Simulation summary

HSE06 hybrid DFT run on potassium thallium scandium fluoride (KTl2ScF6) (No. 225) finished: calculated smallest direct band-gap energy Eg,dir = 6.02 eV, ρ = 5.33 g/cc, energy above the convex hull of competing phases = 6 meV/atom
r²SCAN+D4 run on (CO2)(Cl2) (No. 166) finished: ρ = 1.87 g/cc, energy above the convex hull of competing phases = 23 meV/atom
DFT (PBE) run on Ho3Pd4Ge4 (Immm) finished: ΔEf = -0.90 eV atom⁻¹
r²SCAN+rVV10 run on PbTeBr6 (No. 148) finished: ΔEf = -0.60 eV atom⁻¹